DFT results

cubic PdGe (palladium monogermanide) (#198), at 15 GPa
functional: HSE12s
lowest optical-branch frequency at the BZ center (negative for an imaginary mode): 66.21 cm⁻¹

orthorhombic BaMg2SeS2 (#71), +1.5% uniaxial strain along [001]
functional: r2SCAN meta-GGA
lowest optical-branch frequency at the BZ center (negative for an imaginary mode): 52.44 cm⁻¹
mean high-frequency relative permittivity: 4.822
long-wavelength index of refraction (isotropic average): 2.196

rhombohedral Hf3SeS5 (#146)
functional: optB88-vdW
lowest optical-branch frequency at the BZ center (negative for an imaginary mode): 46.03 cm⁻¹

rhombohedral CdMg2S2Se (#160), at 8 GPa
functional: HISS
lowest optical-branch frequency at the BZ center (negative for an imaginary mode): 33.11 cm⁻¹